| Formula | Symmetry | System | Method | Remark | Result |
|---|---|---|---|---|---|
| the gas-phase dissociative ionization e⁻ + InMe2(OH2) → InMe(OH2) + CH3⁺ + 2 e⁻ | - | - | CCSD(T)//ωB97X-D3(BJ) | not checked against measurements | 0 K thermochemical threshold energy 10.90 eV |
| [PO2(OH)2]- (solvent: water) | - | tetrahedral, singlet | ωB97M-V/SMD//B3LYP-D4 with 12 explicit outer waters | - | mean total intrinsic atomic orbital (IAO) charge of the outer-shell waters -0.20 e |
| CdTe | F-43m | coherent twin boundary on (111), a rotation twin, with 2×10²⁰ free electrons per cm³ | HSE06 on r2SCAN geometries | not checked against measurements; the cell has little or no gap | planar fault energy 5.3 mJ/m² |
| clean (110) surface of molybdenum | - | C atom (bonded to H and 2 N) of intact adsorbed 1,2,4-triazole, coverage 0.89 per nm² | r2SCAN ΔSCF on r2SCAN+rVV10 geometries | its lab check passed, but had no case like this | C 1s core-level binding energy relative to E_F (calibrated against one experimental peak) 285.77 eV |
| GeCl3 + rearranged OAc⁺ + 2e⁻ channel in the electron ionization of gas-phase GeCl3(OAc) | - | - | PBE0-D3(BJ)//ωB97X-D3(BJ) | not checked against measurements | 0 K thermochemical threshold energy 11.38 eV |
| the gas-phase dissociative ionization e⁻ + WO3 → WO2 + O⁺ + 2 e⁻ | - | - | ωB97M-V//ωB97X-D3(BJ) | not checked against measurements; spin-contaminated | 0 K thermochemical threshold energy 19.79 eV |
| adlayer of cod on Al-terminated θ-CuAl2(001) | - | 1.83 nm² cell, cod: 1,5-cyclooctadiene | r2SCAN+rVV10//rev-vdW-DF2 | not checked against measurements; the surface itself rearranges; at best metastable in rev-vdW-DF2; a forced packing, past saturation | E_ads per adsorbate at 4.4 nm⁻² (average, negative = bound) 0.10 eV |
| aqueous cleavage of the Si-O bond of Si(OH)-O at a corner of the prism Si6O9, on the edge between its two triangles, whose other corners bear H (a cluster model of SiO2) by HF2⁻ | - | 3 further explicit waters, etchant at 1 mol/L, associative path | B3LYP-D4/C-PCM | this method missed its lab check | G(top) − G(bottom) at 25 °C for the two points that set the ωB97M-V barrier 65.1 kJ mol⁻¹ |
| hydroxylated monoclinic ZrO2 (-111) surface with a bridging OH density of 4.5 nm⁻² | - | reaction O-H* + MoCp2H2 → O-MoH(C5H5)2* + H2 (MoCp2H2 = bis(cyclopentadienyl)dihydridomolybdenum), 1.33 nm² cell | HSE06-D3(BJ)//r2SCAN+rVV10 | r2SCAN+rVV10 missed its lab check on barriers; includes a rearrangement of the surface | activation barrier from the adsorbed state 2.11 eV |
| α-Al2O3 | R-3c | Mg on Al's site next to interstitial H, charge +2, C1 symmetry, local vibrational mode: the 3rd highest of 3, a bend or wag of H across its bond to O | PBEsol at r2SCAN's lattice | - | harmonic vibrational frequency 1039 cm-1 |
| gaseous GeMe3(NHMe) | - | name: trimethyl(methylamino)germane | ωB97X-D3(BJ) | - | energy of zero-point vibrations 4.479 eV |
| SiO2-covered Si(001) | - | Si atom (bonded to 1 F at 1.57 Å and 3 O at 1.60 Å; bonded to the added F; 3.7 Å into the amorphous SiO2 from the interface) at an O dangling bond (backed by one Si) with F in place of the O (charge 0; 3.9 Å into the amorphous SiO2 from the interface) in a stack | r2SCAN ΔSCF on HSE06 geometries | atoms' shifts narrowly missed their lab check; one small model of the interface; the frozen core made Si's shifts 12% too large in test molecules | Si 2p core-level shift (CLS) referenced to the same atom in the defect-free cell 0.65 eV |
| oxidative addition IrCl(CO)2(g) + Si2H6(g) → Ir(SiH3)2Cl(CO)2(g) | - | - | r2SCAN-D4//ωB97X-D3(BJ) | the same calculation in ωB97M-V missed its lab check on transition metals' reaction enthalpies | reaction enthalpy ΔH_r (298 K) -146.5 kJ mol⁻¹ |
| Cu interstitial in a-Si2N2O | - | charge 0, mean over cells | r²SCAN | a learned potential made the glass; charge or spin leaves the guest in some cells | Bader charge on the copper (Cu) atom at the migration transition state 0.65 e; total magnetic moment at the transition state of migration 1 μB; d_min(Cu–X), X = any atom, migration saddle point 2.04 Å; E_strain(TS) of the amorphous host, migration 1.95 eV |
| 2H-MoSe2 | - | Sn(Se) center | r2SCAN+rVV10 | - | Bader charge on Sn for defect charge state q = 0 0.42 e; Bader charge on Sn for defect charge state q = -1 0.30 e; Bader charge on Sn for defect charge state q = -2 0.19 e |
| a-InGaZnO4 at a low density of 5.24 g/cm³ | - | O atom (bonded to 1 In and 2 Ga; 2.83 Å from the defect) at an O vacancy holding two H (charge 0; as two H on metals; the missing O was bonded to 2 Ga and 1 Zn; nearest metals Zn at 1.7 Å, Ga at 2.0 Å, Ga at 2.7 Å, Zn at 2.8 Å and Zn at 3.5 Å) | HSE06 on r2SCAN geometries | such values missed their lab check; a learned potential made the glass; includes a lasting rearrangement of the glass | C_Q(¹⁷O) 5.13 MHz |
| free-standing (101) slab of polar orthorhombic (Pca21) Hf0.5Zr0.5O2 with 8 cation layers | - | polar axis c, Hf and Zr in alternate planes, bare | LDA on r2SCAN+rVV10 geometries | not checked against measurements; includes the effect of the field from its faces' net charge | surface excess energy per unit area relative to the parent crystal, averaged over both sides 2.056 J m-2; energy above the bulk monoclinic (P21/c) polymorph 633.6 meV per cation |
| gaseous Se(iPr)2 | - | name: diisopropylselenium | ωB97M-V//ωB97X-D3(BJ) | not checked against measurements; the ion is at best metastable | adiabatic EA with the anion optimized to a complex of weakly interacting fragments -0.45 eV |
| L12 Al3Sc | Pm-3m | - | r2SCAN + spin-orbit coupling | not checked against measurements | total Fermi surface area, summed over both spins 23.2 Å⁻²; average Fermi velocity 9.47 ×10⁵ m/s; g(E_F), electronic density of states per atom at the Fermi level 0.291 states/(eV atom) |
| layered Ruddlesden-Popper perovskite Sr3Ti2O7 | - | stress-free, space group I4/mmm, the ideal Ruddlesden-Popper cell's axes a ≤ b | PBEsol on r2SCAN+rVV10 geometries | not checked against measurements | site-averaged aa component of the Sr Born effective charge tensor 2.44 e; avg. Sr Born effective charge (BEC, bb component) 2.44 e; mean strontium Born dynamical charge along c 2.68 e; site-averaged aa component of the Ti Born effective charge tensor 7.08 e; avg. Ti Born effective charge (BEC, bb component) 7.08 e; mean titanium Born dynamical charge along c 5.84 e |
| SiCl4 adsorbed on bare Ge(111), with adatoms and rest atoms (2×2) | - | coverage 0.60 per nm², reacted: split into SiCl3 (on Ge) and Cl (on Ge), 1 Si-Cl bond opened | ωB97M-V//r2SCAN+rVV10 | the same calculation in r2SCAN+rVV10 missed its lab check; other products may be lower | E_ads for reactive adsorption from the gas phase (negative if exothermic) -1.99 eV |
| In-Ga-Zn oxide (amorphous, 4:1:1 metal atomic ratio) | - | In atom (bonded to 5 O; 3.70 Å from the defect) at an O vacancy holding one H (charge +1; as H on metal; the missing O was bonded to 3 In and 1 Zn; nearest metals Zn at 1.9 Å, In at 2.1 Å, In at 2.2 Å, In at 2.4 Å and In at 3.6 Å) | HSE06 on r2SCAN geometries | such values missed their lab check, which had only other elements; a learned potential made the glass | nuclear quadrupole interaction constant C_Q(¹¹⁵In) -229 MHz |
| gas-phase reaction Ti(MeCp)I3 → Ti(MeCp)I2 + I | - | - | PBE0-D3(BJ) | - | bond-breaking enthalpy at 298 K 212.1 kJ mol⁻¹; ΔS of reaction at T = 298 K and p = 1 bar 153 J/(mol K) |
| gas-phase reaction ZnClBr → ZnBr + Cl | - | - | CCSD(T)//PBE0-D3(BJ) | - | bond-breaking enthalpy at 298 K 429.7 kJ mol⁻¹ |
| amorphous In-Zn oxide (In:Zn = 5:1) | - | O atom (bonded to 3 In; to 4 In without the defect; 3.07 Å from the defect) at an O vacancy (charge +2; the missing O was bonded to 3 In; nearest metals In at 2.0 Å, In at 2.3 Å, In at 2.7 Å, In at 3.2 Å and In at 3.3 Å) | r²SCAN | not checked against measurements; a learned potential made the glass; without the cell's charged background, about 0.2 eV higher per unit of positive charge; with the core hole its sign may differ | initial-state contribution to the O 1s binding energy shift from the average over O atoms in the defect-free film -0.10 eV; O 1s binding energy shift in the initial-state approximation, relative to the same atom without the defect -0.16 eV |
| free-standing monolayer 1H-MoS2 with one Re_Mo substitutional defect and one adsorbed Fe atom | - | - | r2SCAN+rVV10 | not checked against measurements | cross-layer diffusion barrier starting at the landing site 1.90 eV |
| In-Ga-Zn oxide (amorphous, 2:1:1 metal atomic ratio) | - | O atom (neighbours Zn at 1.99 Å (which has 4 O), In at 2.06 Å (5 O), In at 2.18 Å (6 O); 2.84 Å from the defect) at an O vacancy holding one H (charge -1; as H on metal; the missing O was bonded to 2 In and 2 Zn; nearest metals Zn at 1.5 Å, In at 2.1 Å, In at 2.2 Å, Zn at 2.4 Å and In at 3.4 Å) | LAK on r2SCAN geometries | such values missed their lab check; a learned potential made the glass; it may ionize in a larger cell; metals trap two of the electrons, and in HSE06 such forms are almost never as stable as charge +1; the sign means little, as η is near 1 | C_Q(¹⁷O) -4.99 MHz; asymmetry parameter of the nuclear quadrupole interaction 0.94 |
| In-Ga-Zn oxide (amorphous, 3:1:2 metal atomic ratio) | - | In atom (with a share of the trapped electrons; neighbours O at 2.12, 2.16, 2.25, 2.25 and 2.26 Å; nearest metal In at 2.82 Å; 2.38 Å from the defect) at an O vacancy holding one H (charge -1; as H on metal; the missing O was bonded to 3 In and 1 Zn; nearest metals Zn at 1.7 Å, In at 2.1 Å, In at 2.4 Å, In at 2.5 Å and In at 3.5 Å) | r²SCAN | a learned potential made the glass; it may ionize in a larger cell; metals trap two of the electrons, and in HSE06 such forms are almost never as stable as charge +1 | Δn_s in the atomic sphere relative to the same atom without the defect 0.07 |
| gas-phase reaction (CH3)3CNH2 → CH3C(CH2)CH3 + NH3 | - | - | optB88-vdW//PBE0-D3(BJ) | the same calculation in ωB97M-V missed its lab check on main-group barriers | transition-state enthalpy relative to reactants at 298 K, one step 267.4 kJ mol⁻¹ |
| rupture of the Si–N linkage of Si(OH)3–NHSiH3 (a molecular model of silicon nitride) on reaction with the F⁻ ion in water | - | 1 further explicit water, etchant at 1 mol/L, associative path | LC-ωPBE-D3(BJ)/SMD//B3LYP-D4 | this method missed its lab check; in ωB97M-V/SMD it lies below a neighboring minimum, so is no barrier from that side; with so few waters the separated reactants lie too high, so the etchant seems too reactive | free energy of the hydrogen-transfer transition state TS2 with respect to the isolated reactants at 25 °C 36.8 kJ mol⁻¹; Gibbs energy ΔG at 25 °C of transition state 3 (silicon–nitrogen bond cleavage accompanied by hydrogen transfer) referenced to infinitely separated reactants 34.4 kJ mol⁻¹ |
| monoclinic HfO2 | P21/c | Si on Hf's site next to a vacancy of Hf, charge -3, spin 1/2, about C1 symmetry, nucleus: Hf with 7 O at 2.03 to 2.23 Å, 2.11 Å from the atom with the most spin | DD-PBE0 on HSE06 geometries | - | atomic spin population (Voronoi partitioning) -0.014 electrons |
| polar orthorhombic HfO2 (space group 29) with cation-site Be at 9.38% and compensating O vacancies on 4.69% of the O sublattice | - | stress-free, one quasi-random Hf29Be3O61 cell, single domain, axis 1 the long one and 3 along the polarization as counted from fluorite | r²SCAN | not checked against measurements; the polar phase is strongly distorted; a more distorted form of the stress-free polar phase is lower | elastic stiffness C44 68 GPa; elastic stiffness C55 59 GPa; elastic stiffness C66 84 GPa |